r2SCAN ΔSCF on r2SCAN+rVV10 geometries predicts that a C atom (in C8H21HfO4; bonded to 2 H, O and C; C-O 1.42 Å, C-C 1.51 Å; one of 3 alike) of reacted Hf(OEt)4 (turned into C8H21HfO4 (with H from the slab, on O)) on α-cristobalite SiO2(101) slab with single (Q3) silanols at a coverage of 4.9 nm⁻² (coverage 0.61 per nm²) (remark: its lab check passed, but had no case like this; other products may be lower) has a C 1s binding energy (referenced to the vacuum level of the adsorbate-free surface, calibrated to one measured line) of 291.35 eV.